Calculated properties

[r2SCAN+rVV10] a single V adatom on Rh(100) (remark: the program warned about an electronic state): distance to the nearest Rh atom (at the easiest hop's saddle) = 2.13 Å, height above the clean surface's outermost atom (at the easiest hop's saddle) = 1.60 Å, Bader charge (at the easiest hop's saddle) = 0.94 e, magnitude of its Hirshfeld spin moment (at the easiest hop's saddle) = 1.55 μB